First-principles data

Task: estimate the HSE06 hybrid DFT result for neutral Mg_i in ZrMg3 (space group P4/mmm) (simulation box of 32 atoms).
Answer: density of states within about 0.4 eV of the Fermi level 0.448 states/eV per atom

Task: estimate the optB88-vdW result for Bi_Ge (site 2 of 3) in IrGe4 (space group P3_121) (1/24 substitution).
Answer: density of states within about 0.4 eV of the Fermi level 0.216 states/eV per atom

Q: What does MS1 give for Bi2Ni2HfMg (110) (space group I-42d) (4.4-Å-thick slab)?
A: The electron affinity is 3.76 eV.

Q: What does HSE06 hybrid DFT give for Te substituting for Se (site 2 of 2) in La6IrP2Se3 (space group P-1) (1 in 9)?
A: The density of states within about 0.4 eV of the Fermi level is 0.433 states/eV per atom.